ωB97M-V//r²SCAN+rVV10 run on hydroxylated m-HfO2(-111) (2.3 terminal OH nm⁻², 2.3 bridging OH nm⁻²), reaction O-H* + O-Zr(OH)3* → (O)2Zr(OH)2* + H2O (condensation; following O-H* + ZrCl4 → O-ZrCl3* + HCl and then O-ZrCl3* + H2O → O-ZrCl2(OH)* + HCl and then O-ZrCl2(OH)* + H2O → O-ZrCl(OH)2* + HCl and then O-ZrCl(OH)2* + H2O → O-Zr(OH)3* + HCl; the grafted Zr is bonded to two O and one OH of the surface), slab model with a 1.31 nm² lateral cell (remark: not checked against measurements) finished: activation energy = 1.07 eV, ΔE‡_rev (adsorbed products) = 0.16 eV, effective energy barrier including the desorption step (largest climb from any state to any later state) = 2.20 eV
RPBE//r²SCAN+rVV10 run on (101) surface of α-cristobalite SiO2 with 4.9 Q³ silanols per nm², reaction O-AlMe(OiPr)* + OH → O-Al(OiPr)(CH2)* + H2O (hydrogen abstraction by a radical; following O-H* + AlMe2(OiPr) → O-AlMe(OiPr)* + CH4; the grafted Al is bonded to one O and one OH of the surface), simulation box cross-sectional area: 1.63 nm2 (remark: not checked against measurements; no saddle was found) finished: overall E_a (max. rise from any state to a later state, incl. desorption) = 0.47 eV
LAK ΔSCF on r²SCAN geometries run on InGaZnO4 (amorphous, low density, 4.75 g/cm³), nearest metal to an H on metal at an O vacancy holding one H (charge -1; with two electrons trapped on metals) (remark: not checked against measurements; a learned potential made the glass; some sites may ionize in a larger cell; most sites are probably less stable than at charge +1) finished: 1σ of the Zn 2p CLS (N = 5 sites with Zn as that atom) = 0.42 eV
optB86b-vdW on r²SCAN geometries run on molybdenum monophosphide in P-6m2, #187, point defect Os_P, chemical potentials bounded by the elemental phases or spontaneous vacancy formation, competing compounds not considered (remark: not checked against measurements) finished: dissolution energy of Os from bulk Os (Mo-rich) = 3.58 eV, dissolution energy of Os from bulk Os (P-rich) = 4.96 eV